Cs₂NaMnH₆ (P3̄m1, No. 164), -3% biaxial strain in the (0001) plane
functional: MACE-MPA-0 (machine-learned potential)
volume: 17.7 Å^3/atom

Al₆NP₄As (P3m1, No. 156), at 2 GPa
functional: HSE06
calculated energy band gap: 1.07 eV

FeCoNi₃ (R3m, No. 160), at 8 GPa
functional: r2SCAN
magnetic moment per atom: 1.34 μB/atom

Hf₂Ti₂Mn₃Ir (Pmmm, No. 47), -0.8% biaxial strain in the (100) plane
functional: MACE-MPA-0 (machine-learned potential)
ΔE vs. the undeformed cell: 1.749 meV/atom
mean biaxial stress (tension positive): -2.348 GPa

Zr₃MoCo₂Cu₂ (P4mm, No. 99)
functional: OFR2
mean density of states in a window of roughly ±0.2 eV centred on EF: 0.663 states/eV per atom

GaAl2As3 (P3m1)
functional: rSCAN
formation enthalpy: -0.57 eV atom⁻¹

CdSc2Zr (P4/mmm), +2.25% biaxial strain in the (001) plane, other dimensions held
functional: WC
mean density of states in a window of roughly ±0.2 eV centred on EF: 1.083 states/eV per atom
average vF: 2.272 10⁵ m/s

TiV₄Nb (F4̄3m, No. 216)
functional: HSE06
mean density of states in a window of roughly ±0.2 eV centred on EF: 1.587 states/eV per atom

C₆H₁₂Se₂ (P1̄, No. 2), at 1 GPa
functional: r2SCAN+D3(BJ)-ATM
electron band mass: 2.34 m_0

Ti₃SiC (Pm3̄m, No. 221)
functional: SevenNet-l3i5 (machine-learned potential)
min. optical phonon freq. at Γ (imag. as negative): 112.7 cm-1

RuPdAs (F4̄3m, No. 216)
functional: WC
mean density of states in a window of roughly ±0.2 eV centred on EF: 0.481 states/eV per atom
average vF: 6.007 10⁵ m/s

Cs₃NbSe₂Te₂ (Fmm2, No. 42)
functional: HISS
electron band mass: 0.94 m_0

Hg₃S₂Te (Cm, No. 8)
functional: Stillinger-Weber (force field)
volume: 27.6 Å^3/atom

GeSb (Pmna), on the lattice of SnSb
functional: r2SCAN
remark: doubtful
mean density of states in a window of roughly ±0.4 eV centred on EF: 0.516 states/eV per atom

CsNa2Cl3 (P-3m1)
functional: HSE06
θD from elastic constants: 209.7 K

Pb₃SiO (Pm3̄m, No. 221)
functional: r2SCAN
volume: 24.5 Å^3/atom